Computed values

| compound | symmetry | theory | volume [A^3/atom] |
|---|---|---|---|
| Fr6I2Cl3 | C2/m | r2SCAN+rVV10 | 55.2 |
| lithium titanium tin oxide Li4TiSnO6 | C2 | r²SCAN | 9.4 |
| VAuGa intermetallic | P2_1/m | r²SCAN | 15.6 |
| Mg3Mn2Si4O14 | C2/c | r2SCAN+U | 11.3 |